DFT results

Q: What does HSE06-D3(BJ)//r²SCAN+rVV10 with a CCSD(T) cluster correction give for the etch step (*O)2SiF2 + HF(g) + HF(g) → (*O)SiF3 + *OH + HF(g) (HF breaking the Si-O back bond, with a second HF as the proton's relay; once the site has reacted with 1 HF) on a-SiO2 (1.4 free OH nm⁻²) (at the Si atom initially bonded to two F (1.58, 1.58 Å) and two O (1.59, 1.60 Å), 1.60 Å bond cleaved, 1.45 nm² surface cell) (remark: not checked against measurements; a lower adsorbed state, with the proton already passed, may exist; one patch of a glass that a learned potential made; one site of one small amorphous model; the surface is metastable, as it has a lower form)?
A: The co-adsorption energy of both molecules before reaction (negative if bound) is -0.79 eV.